Compound; Space group; System; Theory; Remark; Result
low-cristobalite SiO2 (101) facet terminated by single silanols at 4.9/nm²; -; "C atom (bonded to 3 H and Ga; one of 2 alike) of intact adsorbed GaMe2Cl, adsorbed at an areal density of 0.61/nm²"; PBEsol ΔSCF on r2SCAN+rVV10 geometries; not checked against measurements; core-level C 1s binding-energy shift (relative to C bonded to 3 H and Ga in gaseous GaMe2Cl) -0.91 eV
reaction Cu(Me-amd)* → Cu* + Me-amd* on Al-terminated θ-CuAl2(001) precovered with 2.7 CH3CH(CH2)CH3 per nm²; -; 1.46 nm² cell, Me-amd: N,N'-dimethylacetamidinate; harmonic transition-state theory on optB88-vdW//rev-vdW-DF2; "the same calculation in rev-vdW-DF2 missed its lab check on clean surfaces' barriers; the surface itself rearranges; the saddle has no imaginary mode on a rigid slab; the search may have missed a lower arrangement of the layer; may be too fast, as any rise to the separated fragments isn't counted"; "log10 of the rate constant of the forward reaction in s⁻¹ at 200 °C 11.4; log10 of the rate constant of the forward reaction in s⁻¹ at 300 °C 11.6; log10 of the rate constant of the forward reaction in s⁻¹ at 400 °C 11.7"
a-Ga2O3; -; "Ga atom (bonded to 5 O; 3.02 Å from the defect) at an O vacancy holding two H (charge 0; as two H on metals; the missing O was bonded to 3 Ga; nearest metals Ga at 1.6 Å, Ga at 2.0 Å, Ga at 2.1 Å, Ga at 3.0 Å and Ga at 3.6 Å)"; LAK on r2SCAN geometries; "such values missed their lab check; a learned potential made the glass"; NQCC C_Q for Ga-71 21.0 MHz
Al(CH3)2F adsorbed on Al-terminated D023-ZrAl3(110); -; -; r2SCAN+rVV10//rev-vdW-DF2; "the same calculation in rev-vdW-DF2 missed its lab check on binding energies; some starts fell apart, so it may be short-lived"; "harmonic Gibbs free energy of adsorption at 10 Pa and 200 °C -0.39 eV; harmonic Gibbs free energy of adsorption at 10 Pa and 300 °C -0.10 eV; harmonic Gibbs free energy of adsorption at 10 Pa and 400 °C 0.18 eV"
Al-substituted m-phase Hf0.25Zr0.75O2 (P21/c) with an Al cation fraction of 12.5% and a compensating O-vacancy fraction of 3.12%; -; fully relaxed, single Zr21Hf7Al4O62 SQS; HSE06; -; "one third of the trace of the static dielectric tensor at fixed strain 19.0; lowest principal static dielectric constant at constant strain 15.7; second-largest principal static permittivity at constant strain 20.4; largest principal static dielectric constant at fixed strain 21.0"
amorphous indium gallium zinc oxide with an atomic ratio of In:Ga:Zn = 2:3:1; -; "H atom (neighbours In at 1.77 Å (which has 4 O), Zn at 1.92 Å (4 O); nearest O at 2.61 and 2.74 Å) at an O vacancy holding one H (charge +1; as H on metal; the missing O was bonded to 1 In, 1 Ga and 1 Zn; nearest metals In at 1.7 Å, Zn at 2.1 Å, Ga at 2.4 Å, In at 3.2 Å and In at 3.4 Å)"; HSE06 on r2SCAN geometries; "such values missed their lab check, which had only other elements; a learned potential made the glass; includes a lasting rearrangement of the glass"; "²H quadrupolar coupling constant (C_Q) 0.053 MHz; EFG asymmetry parameter η 0.38"
aqueous oxidation of the Si-Si bond of Si(AsH2)(SiH3)(OH)-SiH3 (a cluster model of silicon with arsenic) by H2O2; -; explicit solvation by 3 extra waters, 1 molar etchant, oxidation in more than one elementary step; PBE0-D3(BJ)/SMD//B3LYP-D4; "this method missed its lab check; in ωB97M-V/SMD it lies below a neighboring minimum, so is no barrier from that side"; TS2 free energy referenced to the free reactants (H-transfer step, T = 25 °C) 74.8 kJ mol⁻¹
Ru2Al3 intermetallic; I4/mmm, #139; structure type Os2Al3, shear plane (001), shear direction [010], other σ_ij = 0; RPBE; -; "shear stress based on instantaneous area at a shear strain γ of 21% 14.4 GPa; shear stress based on instantaneous area at a shear strain γ of 24.5% 14.4 GPa; shear stress based on instantaneous area at a shear strain γ of 28% 13.1 GPa"
a-In-Zn-O (cation ratio In:Zn = 5:1); -; O atom (bonded to 4 In at 2.14 to 2.27 Å), pristine, quenched model 6; r²SCAN; "such values missed their lab check; a learned potential made the glass"; "¹⁷O quadrupole coupling constant (C_Q) 0.91 MHz; EFG asymmetry parameter η 0.76"
scandium aluminum nitride (ScAl7N8); Cm, #8; K interstitial, ordered phase of the alloy; DD-RSH-CAM; "the guest may have taken a host atom's site; this charge state isn't settled"; shortest K–N separation, defect charge -3 2.33 Å
gallium aluminum phosphide (Ga3AlP4); P-43m, #215; substitutional Mo impurity at the Ga site, ordered phase of the alloy; r2SCAN with HSE06 band edges; a further charge may be stable; "upper limit of the stable charge-state range 1 e; minimum stable charge state -1 e"
gaseous Cu(C14H20O2)2 (C14H20O2 has SMILES CC(C)(C)C1=CC=C(C(C)(C)C)C(=O)C1=O); -; from the crystal with space group P21/c, 2 formula units per primitive cell; rev-vdW-DF2; -; "total dipole moment μ_tot 0.00 D; average Cu–O bond length 1.906 Å"